r2SCAN gives PtLa6O12 (R-3, #148) a second-order elastic constant C15 of -2.5 GPa.
r2SCAN+U gives Fe3Cm(BO3)4 (R32, #155) an electron effective mass in the ab plane of 39 m_e and an effective electron mass in the c direction of 42 m_e.
r2SCAN gives EuLiAsS3 (P21/c, #14) an optical absorption per unit volume of a small spherical particle in water between 400 and 700 nm of 3.1 μm²/μm³ and an optical absorption per unit volume of a small spherical particle in water between 700 and 1350 nm of 3.1 μm²/μm³.
r2SCAN gives Zn2AuIr (P4/mmm, #123) an electronic density of states N(EF) with SO coupling of 0.23 per eV per atom.
r2SCAN gives Co4FeGe (C2/m, #12) a smallest cobalt–cobalt separation d_min of 2.42 Å, a NN Fe–Co separation of 2.45 Å and a NN Co–Ge separation of 2.46 Å.
r2SCAN+rVV10 gives Pu2LaRb3S6 (C2/m, #12) a net spin moment of 0.83 Bohr magnetons per atom.
r2SCAN predicts that RhPd3Cu2 (P4/mmm) has a Rh 4d orbital occupancy per atom of 8.2, a centre of gravity of the occupied Rh 4d states with respect to the Fermi energy of -2.62 eV, a Pd 4d orbital occupancy per atom of 9.4, a centre of gravity of the occupied Pd 4d states with respect to the Fermi energy of -2.80 eV, a Cu 3d orbital occupancy per atom of 9.8 and a centre of gravity of the occupied Cu 3d states with respect to the Fermi energy of -2.19 eV.
r2SCAN+U predicts that FeCaP2O7 (P21/c, #14) has an electron effective mass me* at 4° to [101] of 37 m_e.
r2SCAN predicts that Pt3O4 (Pm-3n, #223) has an interband ε2 at 0.5 eV of 111, an interband ε2 at 0.75 eV of 42, an interband ε2 at 1 eV of 16, an interband ε2 at 1.25 eV of 9.7, an interband ε2 at 1.5 eV of 5.6 and an interband ε2 at 2 eV of 3.3.
r2SCAN gives AuRbF4 (I4/mcm, #140) an electron DOS mass mde of 7.8 m_e, an effective DOS Nc (T = 300 K) of 5.5e+20 per cm³, an energy difference between the first and second conduction bands of 0.03 eV, an effective mass (holes) of 8.1 m_e, a valence-band density-of-states effective mass of 12 m_e and an effective DOS Nv (T = 300 K) of 1.1e+21 per cm³.
r2SCAN+SOC predicts that ZnPt6Ni5 (Cmmm, #65) has a magnetocrystalline anisotropy coefficient of 0.79 MJ/m³, a magnetocrystalline anisotropy (MCA) of 0.16 meV per magnetic atom, a magnetic anisotropy field HK of 4.1 T, a hardness parameter κ of 2.08, a theoretical maximum energy product of 45 kJ/m³ and a magnetic polarization J (spin only) of 0.48 T.
r2SCAN+rVV10 gives Ba3Al2S6 (C2/c) a shear modulus of 21.0 GPa, a Young's modulus of 53.5 GPa, a Poisson coefficient of 0.27, a crystal density of 3.72 g/cm³, a modulus of hydrostatic compression of 38.8 GPa and a universal anisotropy index A^U of 0.56.